First-principles data

1. Cd₄SeS₃ [No. 166], point defect Cl_S: a hydrogen-like model (on r²SCAN's band mass) (remark: a hydrogen-like estimate) dopant donor ionisation energy from the conduction-band edge 0.00 eV, depth of the deepest CTL from the closest band edge 0.00 eV